At the GGA-PBEsol level, Hf2Ag [I4/mmm] shows a formation energy per atom of -0.14 eV per atom. According to vdW-DF2, Mg3HgSTe3 [Pmm2] has an average electron effective mass of 0.16 mₑ.